DFT results

Compound & Space group & Theory & ρ$_{calc}$ [g/cm^3] & Decomposition energy (negative if stable) [meV per atom] & Cohesive energy [eV per atom] \\
\hline
Ba$_3$Ti$_3$O$_6$(BO$_3$)$_2$ & P$\bar{6}$2m, hexagonal & DFT (r2SCAN) & 4.99 & 14 & 6.55 \\